[r2SCAN meta-GGA] NbZn₂Al (#123): total magnetic moment per atom = 0.00 μB/atom
[r²SCAN+rVV10] In4SeCl2 (Cc): ΔHf = -0.68 eV per atom
[r2SCAN meta-GGA] SbAsO₄ (#11): highest hole effective mass in any crystal direction = 6.73 m0, separation ΔE between the top valence band and the next lower band at the hole band edge = 0.00 eV, closest approach in energy of the next band to the lowest conduction band in the vicinity of the CBM = 0.00 eV, smallest energy separation to the next band among states near the valence band maximum = 0.00 eV
[r²SCAN+rVV10] CaTaO₃(OH) (#8): ΔHf = -2.83 eV per atom
[r²SCAN, of the electrons alone, at long wavelengths] K₂AuSb (#63): birefringence δ = 0.736, RI = 2.643
[r2SCAN meta-GGA] Hg₂Nb₂O₇ (#46): high-frequency dielectric constant = 6.57, frequency of the softest optical mode at the Brillouin-zone center = -10 1/cm, highest Γ-point phonon frequency including LO–TO splitting = 884 1/cm
[r²SCAN+rVV10] TlAg2InTe4 (I-42m): calculated density = 6.39 g/cc, energy above the convex hull of competing phases = 55 meV/atom, cohesive energy Ec = 2.88 eV per atom
[HSE06 hybrid DFT] Li2WO4 (Pnma): calculated Eg^dir = 6.61 eV
[r²SCAN with spin-orbit coupling] CaSn₂As₂ (#166): E_inv (r2SCAN, negative for inverted bands) = -0.19 eV
[HSE06 hybrid DFT] Tl2BaTe2 (P-3m1): calculated Eg^dir = 2.08 eV
[anisotropic Eliashberg theory in PBEsol] MgPb₂H (#129): critical temperature within the anisotropic Migdal–Eliashberg formalism = 6.3 K
[r²SCAN+rVV10] GeICl (#62): cell volume per atom = 30.2 A^3/atom
[r2SCAN meta-GGA] CaMg₂Sb₂ (#164): high-frequency dielectric constant = 8.89, frequency of the softest optical mode at the Brillouin-zone center = 80 1/cm, highest Γ-point phonon frequency including LO–TO splitting = 262 1/cm, mean infrared-active phonon frequency = 164 1/cm
[rev-vdW-DF2] Na₂BaH₃I (#107): calculated density = 3.40 g/cc, energy above the convex hull of competing phases = 96 meV/atom
[r²SCAN+rVV10, averaged at 300 K] TaIrSn (F-43m): ⟨mh*⟩ = 0.758 m0
[r2SCAN meta-GGA] distrontium germanide (Sr₂Ge) (#225): calculated density = 3.68 g/cc, energy above the convex hull of competing phases = 7 meV/atom, cohesive energy Ec = 3.13 eV per atom
[HSE06+D3] LiCd2BrCl4 (R3m) (remark: without LO-TO splitting): highest phonon wavenumber at q = 0 (without LO–TO splitting) = 453 1/cm
[the Wannier-Mott model (on r²SCAN's masses and permittivity)] YGeSbO6 (P312): exciton binding energy in the hydrogenic Wannier model = 0.513 eV, exciton Bohr radius (Wannier-Mott model) = 3.9 Å
[r2SCAN meta-GGA] NbSiSb (#129): cell volume per atom = 18.3 A^3/atom
[r²SCAN+rVV10] Ba₃PtTe₂ (#71): cell volume per atom = 39.4 A^3/atom
[anisotropic Eliashberg theory in PBEsol] Ti₆PdSb (#200): critical temperature within the anisotropic Migdal–Eliashberg formalism = 1.9 K
[r2SCAN meta-GGA] NiAuAl₄ (#141): calculated band-gap energy = 0.00 eV
[r²SCAN, from the optical spectrum] Pd3Ga5Si (Imm2): free-carrier plasma frequency ωp = 6.20 eV
[PBEsol, harmonic] LuPd₂Ge₂ (#139), element: Ge: single-axis r.m.s. vibration amplitude of germanium at 298 K calculated with the PBEsol functional = 0.100 Å